Simulation summary

According to transition-state theory on rev-vdW-DF2//r²SCAN+rVV10, the reaction [C6H6N]* + Hf(NO3)4 → NO3* + [C6H6N]Hf(NO3)3 at a full inhibitor layer of aniline (bound by aniline + OH* → C6H6N* + H2O; 4.2 per nm²), less one molecule per cell, on a-HfO2 (6.7 OH/nm²) (1.19 nm² periodic slab, gas held at 10 Pa) (remark: not checked against measurements; from a constrained structure, not a true saddle; one patch of a glass that a learned potential made; with estimated vibrations) has a log10 of the rate constant from the adsorbed state in s⁻¹ at 250 °C of 0.3.